With ωB97X-D3(BJ), we obtain for gaseous MnOCl⁺ (sextet, rearranged, cation of: chlorooxomanganese) (remark: a ground state's spin is unsure) a Mn–O distance of 1.842 Å, a Mn–Cl distance of 2.404 Å and a Cl–Mn–O angle of 45 °.